First-principles data

According to rVV10, a phosphorus-on-tin substitution (P_{Sn}) in 1T-tin(IV) selenide (1 in 9) (remark: doubtful) has a net spin moment of the cell of 0.459 μB and a largest spin moment on one atom of 0.055 μB.

At the N12 level, the neutral fluorine interstitial (F_{i}) in La2BaS4 [Cmcm] (28-atom cell) (remark: doubtful: the moment doesn't fit the electron count, so bands are partly filled on this k-mesh) shows a net spin moment of the cell of 0.561 μB and a largest spin moment on one atom of 0.055 μB.

At the DFT-PBEsol level, a chlorine-on-selenium substitution (Cl_{Se}) in TaCu2LiSe4 [P-42m] (1 in 16) shows a net spin moment of the cell of 0.996 μB and a largest spin moment on one atom of 0.377 μB.

According to DFT-PBEsol, a niobium-on-molybdenum substitution (Nb_{Mo}) (site 2 of 2) in alpha-nickel molybdate (25% Nb) has a net spin moment of the cell of 7 μB and a largest spin moment on one atom of 1.514 μB.